Calculated properties

DFT-r2SCAN gives orthorhombic Sc3Ru2Ge3 (Cmcm, No. 63) a real part of the dielectric function at 633 nm of 5.2 and an imaginary dielectric function ε_2(633 nm) of 14. DFT-r2SCAN predicts that orthorhombic Pd8Zn2As (Immm, No. 71) has a real part of the dielectric function at 633 nm of -7.8 and an imaginary dielectric function ε_2(633 nm) of 20. r²SCAN+rVV10 predicts that tetragonal La3PtTe2 (I4/mmm, No. 139) has a real part of the dielectric function at 633 nm of 5.2 and an imaginary dielectric function ε_2(633 nm) of 3.8. DFT-r2SCAN predicts that orthorhombic Sc2HfRh3Si3 (Amm2, No. 38) has a real part of the dielectric function at 633 nm of 5.1 and an imaginary dielectric function ε_2(633 nm) of 16. DFT-r2SCAN predicts that monoclinic CaNi3P2 (C2/m, No. 12) has a real part of the dielectric function at 633 nm of -1.9 and an imaginary dielectric function ε_2(633 nm) of 16. r²SCAN+rVV10 gives Y3Se4 (C2/m) a real part of the dielectric function at 633 nm of 3.6 and an imaginary dielectric function ε_2(633 nm) of 0.75. DFT-r2SCAN predicts that tetragonal Pd3PtCu4 (P4/mmm, No. 123) has a real part of the dielectric function at 633 nm of -8.4 and an imaginary dielectric function ε_2(633 nm) of 16. DFT-r2SCAN gives tetragonal SrCu2Zn9 (I4_1/amd, No. 141) a real part of the dielectric function at 633 nm of -12 and an imaginary dielectric function ε_2(633 nm) of 29.